DFT results

SiHCl3* → SiHCl2* + Cl* on Si-terminated IrSi(011) (b < a < c) with 5.1 F nm⁻² preadsorbed, slab area 1.57 × 10⁻¹⁴ cm² per cell by r²SCAN+rVV10//rev-vdW-DF2 (remark: the same calculation in rev-vdW-DF2 missed its lab check on clean surfaces' barriers; the saddle has no imaginary mode on a rigid slab; the saddle is mainly another motion than the bond's breaking) → reaction barrier measured from the adsorbed reactant 1.03 eV, reverse reaction barrier with respect to separately adsorbed products 1.74 eV, energy of the activated complex relative to the reactant in the gas phase 0.44 eV
decomposition of surface-bound PF3 to surface-bound PF2 and fluorine adatom on Rh(100) by rev-vdW-DF2 (remark: this method missed its lab check) → reaction barrier measured from the adsorbed reactant 0.91 eV, energy of the activated complex relative to the reactant in the gas phase -0.93 eV
MoO2Br2* dissociation to MoOBr2* + O* on the (112) face of Si-terminated tetragonal MoSi2 carrying 4.0 N(CH3)2 per nm², slab area 1.24 × 10⁻¹⁴ cm² per cell by optB88-vdW//rev-vdW-DF2 (remark: the same calculation in rev-vdW-DF2 missed its lab check on clean surfaces' barriers; the surface itself rearranges) → reaction barrier measured from the adsorbed reactant 0.31 eV, ΔE_a,app (covered − clean), with gas-phase reference states 0.34 eV
the reaction SiCl2I* → SiClI* + Cl* on Ni/Si-terminated NiSi(010) (axes b < a < c) by rev-vdW-DF2 (remark: this method missed its lab check) → reaction barrier measured from the adsorbed reactant 0.16 eV